Computed values

With r2SCAN meta-GGA, we obtain for Fe3Ni (#10) (+2% [100] uniaxial strain) a DOS within ~0.2 eV of E_F of 0.618 states/eV per atom, a Fermi velocity averaged over the Fermi surface of 3.949 10⁵ m/s, a spin polarization around the Fermi energy of -60.29 % and a maximum local spin moment of 2.772 μB.
Calculations on HfTiRu3 (#99) with PET-OMat-S (machine-learned potential) yield an elastic tensor component C44 of 63.97 GPa, a Voigt-Reuss-Hill Poisson ratio ν_VRH of 0.339, a longitudinal acoustic velocity (polycrystalline average) of 4.865 km/s, a polycrystalline transverse sound velocity of 2.399 km/s and a Debye temperature derived from elastic moduli of 320.0 K.
With r2SCAN+SOC, we obtain for tau-MnAl (#123) a DOS within ~0.2 eV of E_F of 0.516 states/eV per atom, a maximum local spin moment of 2.829 μB and a largest orbital moment magnitude on any atom of 0.013 μB. In the lab, MnAl (τ, P4/mmm) shows an ordered moment of 1.94 μB (for Mn).
With PET-MAD-S 1.6 (machine-learned potential), we obtain for TaV2Mo3 (#139) a VRH shear modulus G of 63.55 GPa, an E_VRH of 169.9 GPa, an elastic tensor component C11 of 253.9 GPa, an elastic tensor component C12 of 148.9 GPa, an elastic tensor component C13 of 116.0 GPa and an elastic tensor component C33 of 287.8 GPa.
Calculations on MgMnRh2 (#166) with DFT (PBEsol) yield an elastic tensor component C33 of 311.5 GPa, an elastic tensor component C44 of 64.56 GPa, a maximum local spin moment of 3.431 μB, a Voigt-Reuss-Hill Poisson ratio ν_VRH of 0.303, a longitudinal acoustic velocity (polycrystalline average) of 5.566 km/s and a polycrystalline transverse sound velocity of 2.958 km/s.
With AK13, we obtain for Mg2PbZnTe4 (#6) (with the lattice vectors of Mg2HgZnTe4) a theoretical VBM–CBM gap of 1.3 eV.
Calculations on Ni4VSi3 (#35) with r2SCAN meta-GGA yield a DOS within ~0.2 eV of E_F of 0.658 states/eV per atom.
Calculations on YMnNi4 (F-43m) with rMS-RPBEl yield a DOS within ~0.2 eV of E_F of 0.720 states/eV per atom, a spin polarization around the Fermi energy of -56.87 % and a maximum local spin moment of 4.067 μB.
Calculations on Sn3VSe3Te5 (#156) (with the lattice vectors of Mo3VSe3Te5) with r2SCAN+rVV10 yield a theoretical VBM–CBM gap of 0.0 eV.
With HSE12, we obtain for CoPd4In3 (#10) (under biaxial strain of +1.6% in the (001) plane) a net magnetization of 0.0 Bohr magnetons per atom.
With DFT-LDA, we obtain for BaNiSi (#198) (with the lattice vectors of BaPdSi) a DOS within ~0.4 eV of E_F of 0.432 states/eV per atom.
With PET-OMat-S (machine-learned potential), we obtain for ScRuZn5 (#123) a minimum optical phonon frequency ω_min at the Γ point (imaginary modes negative) of 50.67 cm^-1.
With DFT (PBEsol), we obtain for HfPd2In (#123) (-0.75% [100] uniaxial strain) a minimum optical phonon frequency ω_min at the Γ point (imaginary modes negative) of 87.74 cm^-1.
With r2SCAN meta-GGA, we obtain for RbMg4Sb3 (#123) (+1% [001] uniaxial strain, lateral dimensions fixed) a m_e* of 0.38 m₀.
With DFT (PBEsol), we obtain for Sr2MgGa2As4 (#12) a DOS within ~0.2 eV of E_F of 0.192 states/eV per atom.
Calculations on Ba4Fe (#221) with HISS (remark: without LO-TO splitting) yield a highest Γ-point phonon frequency of 120 cm^-1.
With r2SCAN meta-GGA, we obtain for NbRu3 (#194) a ΔH_f of -0.1 eV atom⁻¹.
With rev-vdW-DF2, we obtain for N (#194) a m_e* of 1.80 m₀.
With evGW0@PBEsol, we obtain for V2MoO8 (Cmm2) (+2% biaxial strain in the (010) plane, other dimensions held) a theoretical smallest direct gap of 2.945 eV.
With LDA+U, we obtain for Cs2CuRhF6 (Fm-3m) a m_e* of 1.12 m₀.
Calculations on CsNa2Sb (#160) with DFT-LDA (remark: doubtful: it includes the strain energy of another functional's geometry) yield a ΔH_f of -0.4 eV atom⁻¹.
Calculations on NdCu2GeP (#107) with DFT (PBEsol) yield a net magnetization of 0.7 Bohr magnetons per atom.
Calculations on NaAu3ZrTe4 (#111) (under biaxial strain of -2.4% in the (100) plane) with DFT-LDA yield a m_e* of 0.29 m₀.
With r2SCAN meta-GGA, we obtain for MgZn5Se6 (#146) a ΔH_f of -0.9 eV atom⁻¹.
With r2SCAN meta-GGA, we obtain for ScCuS2 (#166) a hole effective mass (harmonic mean over directions) of 0.498 m₀, an elastic tensor component C11 of 91.08 GPa, an elastic tensor component C12 of 32.85 GPa, an elastic tensor component C13 of 56.07 GPa and an elastic tensor component C33 of 237.2 GPa.
With r2SCAN meta-GGA, we obtain for Cs2La2OSe3 (#156) a hole effective mass (harmonic mean over directions) of 1.120 m₀.
With rev-vdW-DF2, we obtain for LuSe5 (#63) a DOS within ~0.4 eV of E_F of 0.514 states/eV per atom.
With rVV10, we obtain for Ni5GaSe2 (#139) (under biaxial strain of -2% in the (001) plane) a volume of 15 A^3/atom.
With DFT-LDA, we obtain for Fe2Co3PtNi2 (#25) a DOS within ~0.2 eV of E_F of 0.986 states/eV per atom, a spin polarization around the Fermi energy of -49.95 % and a maximum local spin moment of 2.664 μB.
With r2SCAN+D3(BJ), we obtain for Ta4ReSe10 (#8) a DOS within ~0.4 eV of E_F of 0.397 states/eV per atom.
Calculations on Cu2SO3 (P21/c) (+0.8% biaxial strain in the (010) plane) with DFT (PBEsol) yield a strong optical absorption onset E_onset at 10 μm⁻¹ of 2.282 eV, a power reflection coefficient at 589 nm of 23.95 %, a real refractive index (589 nm) of 2.874, an extinction coefficient κ (λ = 589 nm) of 0.330, a real refractive index (193 nm) of 1.861 and an extinction coefficient κ (λ = 193 nm) of 0.856.
Calculations on Ru7Ni3 (C2/m) with SevenNet-l3i5 (machine-learned potential) yield a bulk modulus of 247 GPa.